DFT results

HfNbC2 in R-3m, (11-20) face, film thickness 4.8 Å by GGA-PBE -> density of states within about 0.2 eV of the Fermi level 0.562 states/eV per atom
dhcp Al in P63/mmc, (0001) face, film thickness 4.7 Å by SCAN (remark: doubtful) -> density of states within about 0.2 eV of the Fermi level 0.484 states/eV per atom
W5Mo in Cmmm, (010) face, film thickness 9.0 Å by LDA -> density of states within about 0.2 eV of the Fermi level 0.733 states/eV per atom
CrNbS2Se2 in P2/m by rev-vdW-DF2 -> density of states within about 0.2 eV of the Fermi level 0.439 states/eV per atom, spin polarisation near the Fermi level 17.18 %, largest spin moment on one atom 2.397 μB